DFT results

Compound	Symmetry	Method	Result	observed
monoclinic HgH2PO4	P2_1/c, monoclinic	r2SCAN+rVV10	density 5.08 g/cm³; energy above competing phases 14 meV/atom; cohesive energy 4.07 eV/atom	density 4.7 g/cm³ (single crystal)
half-Heusler ZrNiSn	F-43m	r2SCAN+rVV10	density 7.88 g/cm³; energy above competing phases -191 meV/atom; cohesive energy 5.56 eV/atom	density 7.81 g/cm³ (MgAgAs type, X-ray density, X-ray powder diffraction)
Li16Cu5Al11	F-43m	GGA-PBEsol	density 2.66 g/cm³; energy above competing phases 8 meV/atom; states at Fermi level 0.24 per eV per atom	-
cubic Sn2Ba6NH	Fm-3m, cubic	r²SCAN	density 5.24 g/cm³; energy above competing phases -39 meV/atom; cohesive energy 3.36 eV/atom; states at Fermi level 0.02 per eV per atom	-
tetragonal Ta2As	P4/nmm, tetragonal	r2SCAN+rVV10	density 13.82 g/cm³; energy above competing phases 73 meV/atom; cohesive energy 7.01 eV/atom; states at Fermi level 0.47 per eV per atom	-
orthorhombic MgCaSi4	Immm, orthorhombic	r²SCAN	density 2.52 g/cm³; energy above competing phases 171 meV/atom; cohesive energy 3.84 eV/atom; states at Fermi level 0.28 per eV per atom	-
orthorhombic Be2ZnO3	Cmc2_1, orthorhombic	r²SCAN	density 4.44 g/cm³; energy above competing phases 21 meV/atom; cohesive energy 5.44 eV/atom	-
zircon lutetium orthovanadate	-	r²SCAN	density 6.29 g/cm³; energy above competing phases -196 meV/atom; cohesive energy 6.64 eV/atom	density 6.23 g/cm³ (zircon type)